Relaxed structures from a DFT study of As substituting for Si at the Σ9 (221)[1-10] symmetric tilt grain boundary in diamond-cubic Si

They can include metastable forms and reference structures, such as a clean host or a free molecule. Learned potentials proposed many of the starting structures, and made any amorphous part.

A periodic cell (AsSi203, charge +1), relaxed in r2SCAN:
204
Lattice="11.549 0 0 0 11.549 0 0 0 31.0026" pbc="T T T"
Si 2.886 6.932 0.259
Si 6.737 6.933 0.255
Si 10.585 6.933 0.255
Si 0.961 5.621 0.673
Si 4.812 5.621 0.673
Si 8.661 5.62 0.673
Si 0.96 10.048 1.235
Si 4.813 10.048 1.235
Si 8.661 10.05 1.236
Si 2.886 8.792 1.643
Si 6.737 8.788 1.642
Si 10.584 8.788 1.642
Si 2.886 1.534 2.089
Si 6.735 1.532 2.091
Si 10.586 1.532 2.092
Si 0.965 0.326 2.691
Si 4.808 0.326 2.691
Si 8.661 0.328 2.692
Si 0.96 4.832 2.895
Si 4.812 4.832 2.895
Si 8.661 4.833 2.896
Si 2.886 3.543 3.323
Si 6.736 3.541 3.325
Si 10.585 3.541 3.325
Si 2.886 8.027 3.882
Si 6.74 8.045 3.883
Si 10.581 8.045 3.883
Si 0.954 6.74 4.3
Si 4.819 6.74 4.3
Si 8.661 6.738 4.304
Si 0.944 11.228 4.917
Si 4.828 11.228 4.917
Si 8.661 11.227 4.912
Si 2.886 9.954 5.245
Si 6.743 9.933 5.296
Si 10.578 9.933 5.296
Si 2.886 2.89 5.624
Si 6.738 2.893 5.627
Si 10.584 2.893 5.627
Si 0.961 1.642 6.191
Si 4.812 1.642 6.191
Si 8.661 1.638 6.196
Si 0.967 6.078 6.569
Si 4.806 6.078 6.569
Si 8.661 6.09 6.579
Si 2.886 4.784 7.028
Si 6.739 4.792 7.028
Si 10.582 4.792 7.028
As 2.886 9.305 7.55
Si 6.749 9.322 7.544
Si 10.573 9.322 7.544
Si 0.909 7.985 7.964
Si 4.864 7.984 7.964
Si 8.661 8.01 7.953
Si 0.944 0.99 8.466
Si 4.829 0.99 8.466
Si 8.661 0.992 8.475
Si 6.743 11.237 8.925
Si 10.579 11.237 8.925
Si 2.886 11.288 8.956
Si 2.886 4.138 9.306
Si 6.735 4.139 9.304
Si 10.587 4.139 9.304
Si 0.964 2.886 9.875
Si 4.809 2.887 9.875
Si 8.661 2.889 9.873
Si 0.968 7.388 10.216
Si 4.804 7.388 10.216
Si 8.661 7.389 10.199
Si 2.886 6.096 10.59
Si 6.738 6.103 10.582
Si 10.584 6.103 10.582
Si 2.886 10.572 11.21
Si 6.74 10.585 11.198
Si 10.581 10.585 11.198
Si 0.954 9.281 11.62
Si 4.819 9.281 11.62
Si 8.661 9.276 11.614
Si 0.96 2.234 12.176
Si 4.813 2.233 12.176
Si 8.661 2.237 12.174
Si 2.886 0.946 12.602
Si 6.738 0.943 12.604
Si 10.584 0.943 12.604
Si 2.886 5.446 12.811
Si 6.733 5.45 12.805
Si 10.588 5.45 12.805
Si 0.961 4.242 13.411
Si 4.812 4.242 13.411
Si 8.661 4.247 13.406
Si 0.962 8.534 13.86
Si 4.812 8.534 13.86
Si 8.661 8.536 13.857
Si 2.887 7.274 14.265
Si 6.737 7.275 14.264
Si 10.585 7.275 14.264
Si 2.886 0.152 14.825
Si 6.737 0.155 14.826
Si 10.585 0.155 14.826
Si 0.96 10.392 15.244
Si 4.812 10.392 15.244
Si 8.661 10.391 15.244
Si 0.961 4.616 15.769
Si 4.812 4.616 15.769
Si 8.661 4.618 15.765
Si 2.886 5.928 16.188
Si 6.736 5.929 16.187
Si 10.586 5.929 16.187
Si 2.887 1.503 16.746
Si 6.737 1.503 16.748
Si 10.586 1.503 16.748
Si 0.962 2.76 17.157
Si 4.812 2.76 17.157
Si 8.661 2.762 17.155
Si 0.961 10.018 17.601
Si 4.812 10.018 17.601
Si 8.661 10.017 17.601
Si 2.886 11.223 18.202
Si 6.736 11.223 18.203
Si 10.585 11.223 18.203
Si 2.886 6.716 18.412
Si 6.736 6.716 18.412
Si 10.586 6.716 18.412
Si 0.961 8.009 18.835
Si 4.811 8.009 18.835
Si 8.661 8.009 18.835
Si 0.962 3.505 19.399
Si 4.811 3.505 19.399
Si 8.661 3.506 19.398
Si 2.886 4.808 19.815
Si 6.736 4.808 19.815
Si 10.586 4.808 19.815
Si 2.886 0.333 20.421
Si 6.736 0.333 20.422
Si 10.586 0.333 20.422
Si 0.962 1.614 20.808
Si 4.811 1.614 20.808
Si 8.661 1.614 20.807
Si 0.961 8.663 21.137
Si 4.811 8.663 21.138
Si 8.661 8.663 21.137
Si 2.886 9.917 21.697
Si 6.736 9.917 21.697
Si 10.585 9.917 21.697
Si 2.886 5.461 22.09
Si 6.736 5.461 22.089
Si 10.586 5.461 22.089
Si 0.962 6.758 22.525
Si 4.811 6.758 22.525
Si 8.661 6.758 22.525
Si 0.962 2.247 23.053
Si 4.811 2.247 23.053
Si 8.661 2.247 23.053
Si 2.886 3.529 23.45
Si 6.736 3.529 23.45
Si 10.586 3.529 23.45
Si 2.886 10.567 23.977
Si 6.736 10.567 23.977
Si 10.585 10.566 23.977
Si 0.961 0.314 24.413
Si 4.811 0.314 24.413
Si 8.661 0.315 24.413
Si 0.962 7.408 24.805
Si 4.811 7.408 24.805
Si 8.661 7.408 24.805
Si 2.886 8.661 25.364
Si 6.736 8.661 25.365
Si 10.586 8.661 25.365
Si 2.886 4.162 25.695
Si 6.736 4.162 25.695
Si 10.586 4.162 25.695
Si 0.962 5.443 26.081
Si 4.811 5.443 26.081
Si 8.661 5.442 26.08
Si 0.961 0.968 26.688
Si 4.811 0.968 26.687
Si 8.661 0.968 26.687
Si 2.886 2.27 27.104
Si 6.736 2.27 27.104
Si 10.585 2.27 27.104
Si 2.886 9.316 27.667
Si 6.736 9.316 27.667
Si 10.585 9.316 27.667
Si 0.961 10.608 28.09
Si 4.811 10.608 28.09
Si 8.661 10.609 28.091
Si 0.962 6.103 28.3
Si 4.811 6.103 28.3
Si 8.661 6.101 28.299
Si 2.886 7.308 28.903
Si 6.736 7.307 28.901
Si 10.585 7.307 28.901
Si 2.886 3.015 29.345
Si 6.736 3.014 29.346
Si 10.586 3.014 29.346
Si 0.962 4.273 29.754
Si 4.811 4.273 29.755
Si 8.661 4.273 29.755
Si 0.962 11.395 30.314
Si 4.81 11.395 30.314
Si 8.661 11.396 30.315
Si 2.886 1.159 30.734
Si 6.735 1.158 30.735
Si 10.587 1.158 30.735

A periodic cell (AsSi203, charge +1), relaxed in r2SCAN:
204
Lattice="11.549 0 0 0 11.549 0 0 0 31.0026" pbc="T T T"
Si 2.886 6.934 0.259
Si 6.737 6.933 0.258
Si 10.585 6.933 0.258
Si 0.961 5.622 0.675
Si 4.811 5.622 0.675
Si 8.661 5.619 0.676
Si 0.961 10.05 1.236
Si 4.812 10.05 1.236
Si 8.661 10.05 1.236
Si 2.886 8.792 1.645
Si 6.737 8.79 1.644
Si 10.585 8.79 1.644
Si 2.886 1.534 2.088
Si 6.737 1.534 2.088
Si 10.585 1.534 2.088
Si 0.961 0.331 2.688
Si 4.812 0.331 2.688
Si 8.661 0.33 2.691
Si 0.961 4.836 2.898
Si 4.812 4.836 2.898
Si 8.661 4.834 2.901
Si 2.886 3.544 3.32
Si 6.734 3.541 3.325
Si 10.587 3.541 3.325
Si 2.886 8.042 3.887
Si 6.738 8.045 3.885
Si 10.584 8.045 3.885
Si 0.959 6.744 4.304
Si 4.813 6.744 4.304
Si 8.661 6.741 4.305
Si 0.953 11.217 4.906
Si 4.819 11.217 4.905
Si 8.661 11.222 4.909
Si 2.886 9.95 5.282
Si 6.74 9.934 5.296
Si 10.581 9.934 5.296
Si 2.886 2.899 5.624
Si 6.739 2.893 5.63
Si 10.583 2.893 5.63
Si 0.967 1.635 6.174
Si 4.806 1.635 6.174
Si 8.661 1.633 6.191
Si 0.963 6.09 6.577
Si 4.81 6.09 6.577
Si 8.661 6.089 6.579
Si 2.886 4.795 7.022
Si 6.736 4.794 7.023
Si 10.586 4.794 7.023
Si 2.886 9.251 7.505
Si 6.743 9.303 7.54
Si 10.579 9.303 7.539
Si 8.661 8.013 7.95
Si 0.944 8.014 7.957
Si 4.829 8.014 7.957
Si 0.908 1.02 8.462
Si 4.864 1.02 8.462
Si 8.661 0.995 8.471
As 2.886 11.231 8.914
Si 6.749 11.217 8.921
Si 10.573 11.217 8.921
Si 2.886 4.148 9.3
Si 6.739 4.139 9.299
Si 10.583 4.139 9.299
Si 0.968 2.898 9.884
Si 4.805 2.898 9.884
Si 8.661 2.886 9.873
Si 0.962 7.379 10.198
Si 4.811 7.379 10.198
Si 8.661 7.382 10.193
Si 2.886 6.102 10.591
Si 6.737 6.099 10.587
Si 10.585 6.099 10.587
Si 6.743 10.584 11.198
Si 10.579 10.584 11.198
Si 2.887 10.561 11.254
Si 0.944 9.266 11.609
Si 4.83 9.266 11.609
Si 8.661 9.268 11.611
Si 0.954 2.235 12.181
Si 4.819 2.235 12.181
Si 8.661 2.236 12.175
Si 6.741 0.939 12.605
Si 10.582 0.939 12.605
Si 2.887 0.958 12.607
Si 2.886 5.444 12.808
Si 6.737 5.445 12.806
Si 10.585 5.445 12.806
Si 0.961 4.244 13.415
Si 4.812 4.244 13.415
Si 8.661 4.242 13.413
Si 0.964 8.535 13.859
Si 4.809 8.535 13.859
Si 8.661 8.535 13.856
Si 2.887 7.271 14.263
Si 6.737 7.273 14.261
Si 10.586 7.273 14.261
Si 2.886 0.148 14.827
Si 6.738 0.154 14.828
Si 10.584 0.154 14.828
Si 0.959 10.391 15.245
Si 4.814 10.391 15.245
Si 8.661 10.389 15.245
Si 0.961 4.617 15.772
Si 4.812 4.617 15.771
Si 8.661 4.619 15.769
Si 2.886 5.929 16.19
Si 6.735 5.931 16.189
Si 10.587 5.931 16.188
Si 2.887 1.504 16.746
Si 6.737 1.503 16.749
Si 10.585 1.503 16.749
Si 0.962 2.761 17.158
Si 4.812 2.761 17.158
Si 8.661 2.763 17.158
Si 0.961 10.018 17.602
Si 4.812 10.018 17.602
Si 8.661 10.017 17.602
Si 2.886 11.223 18.202
Si 6.737 11.223 18.204
Si 10.585 11.223 18.204
Si 2.886 6.717 18.414
Si 6.736 6.717 18.413
Si 10.586 6.717 18.413
Si 0.962 8.009 18.837
Si 4.811 8.009 18.837
Si 8.661 8.009 18.837
Si 0.962 3.506 19.4
Si 4.811 3.506 19.4
Si 8.661 3.506 19.4
Si 2.886 4.808 19.816
Si 6.736 4.808 19.816
Si 10.586 4.808 19.816
Si 2.887 0.334 20.422
Si 6.736 0.333 20.424
Si 10.586 0.334 20.424
Si 0.962 1.614 20.809
Si 4.811 1.614 20.809
Si 8.661 1.615 20.809
Si 0.962 8.664 21.139
Si 4.811 8.664 21.139
Si 8.661 8.664 21.139
Si 2.886 9.918 21.698
Si 6.736 9.917 21.699
Si 10.585 9.918 21.699
Si 2.886 5.462 22.09
Si 6.736 5.462 22.09
Si 10.586 5.462 22.09
Si 0.962 6.759 22.526
Si 4.811 6.759 22.526
Si 8.661 6.758 22.526
Si 0.962 2.247 23.054
Si 4.811 2.247 23.054
Si 8.661 2.247 23.054
Si 2.886 3.53 23.451
Si 6.736 3.53 23.45
Si 10.586 3.53 23.45
Si 2.886 10.568 23.977
Si 6.736 10.567 23.978
Si 10.586 10.567 23.978
Si 0.962 0.315 24.414
Si 4.811 0.315 24.414
Si 8.661 0.315 24.414
Si 0.962 7.408 24.806
Si 4.811 7.409 24.806
Si 8.661 7.408 24.806
Si 2.886 8.662 25.365
Si 6.736 8.662 25.366
Si 10.586 8.662 25.366
Si 2.886 4.163 25.696
Si 6.736 4.163 25.695
Si 10.586 4.163 25.695
Si 0.962 5.444 26.081
Si 4.811 5.444 26.081
Si 8.661 5.443 26.081
Si 0.961 0.969 26.688
Si 4.811 0.969 26.688
Si 8.661 0.969 26.688
Si 2.886 2.271 27.104
Si 6.736 2.271 27.104
Si 10.586 2.271 27.104
Si 2.886 9.317 27.668
Si 6.736 9.316 27.669
Si 10.585 9.316 27.668
Si 0.962 10.609 28.091
Si 4.811 10.609 28.091
Si 8.661 10.609 28.091
Si 0.962 6.103 28.3
Si 4.811 6.103 28.3
Si 8.661 6.102 28.3
Si 2.886 7.309 28.904
Si 6.736 7.308 28.903
Si 10.585 7.308 28.903
Si 2.886 3.016 29.345
Si 6.736 3.016 29.345
Si 10.586 3.016 29.345
Si 0.962 4.274 29.755
Si 4.811 4.274 29.756
Si 8.661 4.274 29.756
Si 0.962 11.396 30.315
Si 4.811 11.396 30.315
Si 8.661 11.396 30.315
Si 2.886 1.16 30.733
Si 6.736 1.16 30.733
Si 10.586 1.16 30.733

A periodic cell (AsSi203, charge +1), relaxed in r2SCAN:
204
Lattice="11.549 0 0 0 11.549 0 0 0 31.0026" pbc="T T T"
Si 2.889 6.935 0.255
Si 6.736 6.936 0.255
Si 10.583 6.935 0.255
Si 0.961 5.628 0.672
Si 4.812 5.622 0.671
Si 8.659 5.622 0.671
Si 0.962 10.054 1.236
Si 4.812 10.052 1.239
Si 8.66 10.052 1.239
Si 2.884 8.791 1.641
Si 6.736 8.791 1.644
Si 10.588 8.791 1.641
Si 2.887 1.532 2.085
Si 6.736 1.534 2.087
Si 10.585 1.532 2.085
Si 0.962 0.333 2.692
Si 4.812 0.331 2.694
Si 8.66 0.331 2.694
Si 0.961 4.819 2.892
Si 4.815 4.837 2.894
Si 8.656 4.837 2.894
Si 2.894 3.542 3.319
Si 6.736 3.541 3.325
Si 10.578 3.542 3.319
Si 2.904 8.059 3.891
Si 6.736 8.057 3.888
Si 10.568 8.059 3.891
Si 0.962 6.764 4.246
Si 4.818 6.741 4.302
Si 8.654 6.741 4.302
Si 0.961 11.223 4.909
Si 4.812 11.226 4.912
Si 8.659 11.226 4.912
Si 2.886 9.946 5.302
Si 6.736 9.943 5.307
Si 10.586 9.947 5.302
Si 2.881 2.878 5.616
Si 6.736 2.89 5.627
Si 10.592 2.878 5.616
Si 0.962 1.628 6.2
Si 4.814 1.637 6.2
Si 8.658 1.636 6.2
As 0.962 6.094 6.586
Si 4.824 6.108 6.579
Si 8.648 6.108 6.579
Si 2.94 4.756 7.038
Si 6.736 4.782 7.029
Si 10.532 4.756 7.037
Si 2.904 9.31 7.543
Si 10.568 9.31 7.543
Si 6.736 9.311 7.55
Si 4.818 8.021 7.961
Si 8.654 8.021 7.96
Si 0.962 8.074 7.995
Si 0.962 0.98 8.478
Si 4.811 0.981 8.476
Si 8.661 0.981 8.476
Si 2.885 11.234 8.923
Si 6.736 11.235 8.921
Si 10.587 11.234 8.923
Si 2.881 4.14 9.326
Si 6.736 4.142 9.309
Si 10.591 4.14 9.326
Si 0.962 2.876 9.876
Si 4.814 2.882 9.87
Si 8.658 2.882 9.87
Si 0.962 7.374 10.217
Si 4.816 7.389 10.204
Si 8.657 7.389 10.204
Si 2.895 6.107 10.595
Si 6.736 6.103 10.591
Si 10.578 6.106 10.594
Si 2.889 10.58 11.196
Si 6.736 10.583 11.194
Si 10.584 10.58 11.196
Si 0.962 9.282 11.613
Si 4.813 9.278 11.615
Si 8.659 9.279 11.615
Si 0.962 2.231 12.18
Si 4.81 2.234 12.175
Si 8.662 2.233 12.175
Si 2.887 0.938 12.601
Si 6.736 0.941 12.599
Si 10.585 0.939 12.601
Si 2.887 5.444 12.812
Si 6.736 5.445 12.809
Si 10.585 5.444 12.812
Si 0.962 4.24 13.413
Si 4.812 4.241 13.412
Si 8.66 4.24 13.412
Si 0.962 8.532 13.855
Si 4.812 8.534 13.856
Si 8.661 8.534 13.856
Si 2.888 7.274 14.264
Si 6.737 7.274 14.264
Si 10.585 7.274 14.264
Si 2.887 0.153 14.825
Si 6.736 0.155 14.824
Si 10.585 0.153 14.825
Si 0.962 10.39 15.241
Si 4.812 10.391 15.242
Si 8.66 10.391 15.242
Si 0.962 4.615 15.77
Si 4.811 4.615 15.77
Si 8.661 4.615 15.77
Si 2.886 5.928 16.188
Si 6.736 5.928 16.188
Si 10.586 5.928 16.188
Si 2.887 1.501 16.747
Si 6.737 1.502 16.747
Si 10.586 1.501 16.747
Si 0.962 2.759 17.157
Si 4.812 2.759 17.157
Si 8.662 2.759 17.157
Si 0.962 10.016 17.599
Si 4.812 10.017 17.6
Si 8.661 10.017 17.6
Si 2.886 11.221 18.202
Si 6.736 11.222 18.203
Si 10.586 11.221 18.202
Si 2.887 6.716 18.412
Si 6.736 6.716 18.412
Si 10.586 6.716 18.412
Si 0.962 8.008 18.834
Si 4.811 8.008 18.834
Si 8.661 8.008 18.834
Si 0.962 3.505 19.398
Si 4.811 3.505 19.398
Si 8.661 3.505 19.398
Si 2.887 4.807 19.814
Si 6.736 4.807 19.814
Si 10.586 4.807 19.814
Si 2.886 0.332 20.421
Si 6.736 0.332 20.421
Si 10.586 0.332 20.421
Si 0.962 1.613 20.807
Si 4.811 1.613 20.807
Si 8.661 1.613 20.807
Si 0.962 8.663 21.137
Si 4.811 8.663 21.137
Si 8.661 8.663 21.137
Si 2.886 9.916 21.696
Si 6.736 9.916 21.697
Si 10.586 9.916 21.696
Si 2.887 5.461 22.088
Si 6.736 5.461 22.089
Si 10.586 5.461 22.088
Si 0.962 6.757 22.525
Si 4.811 6.757 22.524
Si 8.661 6.757 22.524
Si 0.962 2.246 23.052
Si 4.811 2.246 23.052
Si 8.661 2.246 23.052
Si 2.886 3.528 23.448
Si 6.736 3.528 23.449
Si 10.586 3.528 23.448
Si 2.886 10.566 23.976
Si 6.736 10.566 23.976
Si 10.586 10.566 23.976
Si 0.961 0.314 24.412
Si 4.811 0.314 24.412
Si 8.661 0.314 24.412
Si 0.962 7.407 24.805
Si 4.811 7.407 24.804
Si 8.661 7.407 24.804
Si 2.886 8.661 25.363
Si 6.736 8.661 25.363
Si 10.586 8.66 25.363
Si 2.886 4.161 25.694
Si 6.736 4.161 25.694
Si 10.586 4.161 25.693
Si 0.962 5.442 26.08
Si 4.811 5.442 26.079
Si 8.661 5.442 26.079
Si 0.961 0.968 26.686
Si 4.811 0.968 26.686
Si 8.661 0.968 26.686
Si 2.886 2.27 27.102
Si 6.736 2.27 27.102
Si 10.586 2.27 27.102
Si 2.887 9.316 27.665
Si 6.736 9.316 27.666
Si 10.586 9.316 27.665
Si 0.962 10.607 28.089
Si 4.811 10.608 28.089
Si 8.661 10.608 28.089
Si 0.961 6.102 28.3
Si 4.811 6.101 28.298
Si 8.66 6.101 28.298
Si 2.887 7.307 28.9
Si 6.736 7.308 28.9
Si 10.585 7.307 28.9
Si 2.887 3.015 29.344
Si 6.736 3.013 29.344
Si 10.585 3.015 29.344
Si 0.962 4.272 29.756
Si 4.812 4.273 29.754
Si 8.66 4.273 29.753
Si 0.961 11.396 30.312
Si 4.81 11.394 30.314
Si 8.662 11.394 30.314
Si 2.886 1.159 30.731
Si 6.736 1.157 30.733
Si 10.585 1.159 30.731

A periodic cell (AsSi203, charge +1), relaxed in r2SCAN:
204
Lattice="11.549 0 0 0 11.549 0 0 0 31.0026" pbc="T T T"
Si 2.886 6.934 0.255
Si 6.736 6.934 0.256
Si 10.585 6.934 0.256
Si 0.962 5.622 0.669
Si 4.811 5.622 0.669
Si 8.661 5.622 0.672
Si 8.661 10.048 1.24
Si 0.961 10.051 1.236
Si 4.811 10.051 1.236
Si 2.886 8.791 1.64
Si 6.734 8.788 1.646
Si 10.588 8.788 1.646
Si 2.886 1.529 2.092
Si 6.738 1.532 2.087
Si 10.584 1.532 2.087
Si 0.959 0.33 2.692
Si 4.814 0.33 2.692
Si 8.661 0.327 2.695
Si 0.954 4.833 2.892
Si 4.818 4.833 2.892
Si 8.661 4.838 2.896
Si 6.74 3.54 3.322
Si 10.581 3.54 3.322
Si 2.886 3.552 3.312
Si 2.886 8.057 3.884
Si 6.738 8.051 3.892
Si 10.583 8.051 3.892
Si 0.967 6.744 4.288
Si 4.805 6.744 4.289
Si 8.661 6.742 4.306
Si 0.963 11.22 4.91
Si 4.809 11.22 4.909
Si 8.661 11.218 4.912
Si 2.886 9.94 5.303
Si 6.735 9.94 5.306
Si 10.586 9.94 5.305
Si 2.886 2.836 5.598
Si 6.743 2.886 5.622
Si 10.579 2.886 5.622
Si 0.945 1.628 6.204
Si 4.828 1.628 6.204
Si 8.661 1.627 6.197
Si 0.908 6.125 6.571
Si 4.865 6.125 6.571
Si 8.661 6.1 6.581
As 2.886 4.792 7.029
Si 6.749 4.773 7.031
Si 10.573 4.773 7.03
Si 2.886 9.311 7.546
Si 6.739 9.303 7.547
Si 10.582 9.304 7.547
Si 0.967 8.032 7.966
Si 4.806 8.032 7.966
Si 8.661 8.02 7.956
Si 0.962 0.975 8.479
Si 4.811 0.975 8.479
Si 8.661 0.98 8.476
Si 2.886 11.232 8.922
Si 6.737 11.229 8.92
Si 10.584 11.23 8.92
Si 6.743 4.145 9.313
Si 10.579 4.145 9.313
Si 2.886 4.133 9.377
Si 0.944 2.876 9.87
Si 4.829 2.876 9.87
Si 8.661 2.878 9.873
Si 0.953 7.391 10.206
Si 4.82 7.391 10.206
Si 8.661 7.391 10.2
Si 2.886 6.129 10.595
Si 6.741 6.106 10.592
Si 10.581 6.106 10.592
Si 2.886 10.58 11.196
Si 6.737 10.582 11.195
Si 10.585 10.582 11.195
Si 0.96 9.282 11.616
Si 4.813 9.282 11.616
Si 8.661 9.279 11.614
Si 0.964 2.233 12.18
Si 4.809 2.233 12.18
Si 8.661 2.234 12.177
Si 2.886 0.938 12.601
Si 6.737 0.94 12.6
Si 10.585 0.94 12.6
Si 2.886 5.44 12.809
Si 6.738 5.447 12.809
Si 10.584 5.447 12.809
Si 0.959 4.242 13.412
Si 4.813 4.242 13.412
Si 8.661 4.241 13.413
Si 0.961 8.534 13.856
Si 4.812 8.534 13.856
Si 8.661 8.536 13.855
Si 2.887 7.275 14.261
Si 6.737 7.275 14.264
Si 10.585 7.275 14.264
Si 2.886 0.154 14.826
Si 6.735 0.155 14.825
Si 10.587 0.155 14.825
Si 0.962 10.391 15.243
Si 4.811 10.391 15.243
Si 8.661 10.392 15.241
Si 0.961 4.616 15.77
Si 4.811 4.616 15.769
Si 8.661 4.616 15.77
Si 2.886 5.928 16.186
Si 6.736 5.929 16.188
Si 10.585 5.929 16.188
Si 2.887 1.502 16.747
Si 6.736 1.502 16.747
Si 10.586 1.502 16.747
Si 0.962 2.76 17.157
Si 4.811 2.76 17.157
Si 8.661 2.76 17.157
Si 0.962 10.018 17.6
Si 4.811 10.018 17.6
Si 8.661 10.018 17.599
Si 2.886 11.222 18.203
Si 6.736 11.223 18.203
Si 10.586 11.223 18.203
Si 2.886 6.717 18.41
Si 6.736 6.716 18.412
Si 10.586 6.716 18.412
Si 0.962 8.009 18.834
Si 4.811 8.009 18.834
Si 8.661 8.009 18.834
Si 0.962 3.506 19.398
Si 4.811 3.506 19.398
Si 8.661 3.505 19.399
Si 2.886 4.808 19.814
Si 6.736 4.808 19.814
Si 10.586 4.808 19.814
Si 2.886 0.333 20.422
Si 6.736 0.333 20.421
Si 10.586 0.333 20.421
Si 0.962 1.614 20.807
Si 4.811 1.614 20.807
Si 8.661 1.614 20.807
Si 0.962 8.663 21.137
Si 4.811 8.663 21.137
Si 8.661 8.664 21.136
Si 2.886 9.917 21.697
Si 6.736 9.917 21.696
Si 10.585 9.917 21.696
Si 2.886 5.462 22.088
Si 6.736 5.461 22.089
Si 10.586 5.461 22.089
Si 0.962 6.758 22.524
Si 4.811 6.758 22.524
Si 8.661 6.758 22.524
Si 0.961 2.247 23.052
Si 4.811 2.247 23.052
Si 8.661 2.247 23.052
Si 2.886 3.529 23.448
Si 6.736 3.529 23.449
Si 10.585 3.529 23.449
Si 2.886 10.567 23.976
Si 6.736 10.567 23.976
Si 10.586 10.567 23.976
Si 0.961 0.314 24.412
Si 4.811 0.314 24.412
Si 8.661 0.314 24.412
Si 0.962 7.408 24.804
Si 4.811 7.408 24.804
Si 8.661 7.408 24.804
Si 2.886 8.662 25.364
Si 6.736 8.662 25.364
Si 10.586 8.662 25.364
Si 2.886 4.162 25.694
Si 6.736 4.162 25.694
Si 10.585 4.162 25.694
Si 0.961 5.443 26.079
Si 4.811 5.443 26.079
Si 8.661 5.443 26.079
Si 0.961 0.968 26.686
Si 4.811 0.968 26.686
Si 8.661 0.968 26.687
Si 2.886 2.27 27.102
Si 6.736 2.27 27.102
Si 10.585 2.27 27.102
Si 2.886 9.316 27.666
Si 6.736 9.316 27.666
Si 10.586 9.316 27.666
Si 0.962 10.609 28.09
Si 4.811 10.609 28.09
Si 8.661 10.608 28.09
Si 0.961 6.103 28.298
Si 4.811 6.102 28.298
Si 8.661 6.103 28.298
Si 2.886 7.307 28.9
Si 6.736 7.308 28.901
Si 10.585 7.308 28.901
Si 2.886 3.016 29.343
Si 6.737 3.014 29.344
Si 10.585 3.014 29.344
Si 0.961 4.272 29.752
Si 4.812 4.272 29.752
Si 8.661 4.274 29.753
Si 0.961 11.397 30.314
Si 4.811 11.397 30.314
Si 8.661 11.392 30.315
Si 2.886 1.162 30.733
Si 6.737 1.159 30.732
Si 10.584 1.159 30.732
